DFT results

Crystal; Case; Functional; Remark; Shortest Si-N bond distance [Å]; Longest Si-N bond distance [Å]; Si–O(ads) bond length [Å]
amorphous Si3N4 with 4.3 NH2 and 4.3 NH per nm²; "surface Si atom (bonded to 4 N, and to O of the adsorbate; 1.7 Å below the adsorbate-free surface's top heavy atom) beside intact adsorbed O3, coverage 0.86 per nm²"; r2SCAN+rVV10; "one small patch, and a learned potential made the glass; the surface is metastable, as it has a lower form; at best metastable, as a reacted form is lower"; 1.74; 1.94; 1.79